compound, space group, method, remark, result
NaAgSc₂Te₂Se₂, "P4/mmm, #123", PET-MAD-S 1.6 (machine-learned potential), -, stiffness matrix element C44 24.03 GPa; highest Γ-point phonon frequency of the simulation cell 264.3 cm-1; NaAgSc₂Te₄–NaAgSc₂Se₄ mixing energy (P4/mmm endmembers as reference) 27.06 meV atom⁻¹; Poisson's ratio ν_H in the Hill approximation 0.287; longitudinal wave speed c_L in a polycrystal 4.482 km s⁻¹; v_t (polycrystal) 2.448 km s⁻¹
ordered In₀.₅Ga₀.₅Sb, "P3m1, #156", PBEsol, doubtful, stiffness matrix element C44 19.98 GPa; Poisson's ratio ν_H in the Hill approximation 0.286; empirically estimated Vickers hardness 3.494 GPa; longitudinal wave speed c_L in a polycrystal 3.700 km s⁻¹; v_t (polycrystal) 2.024 km s⁻¹; Θ_D (elastic) 212.8 K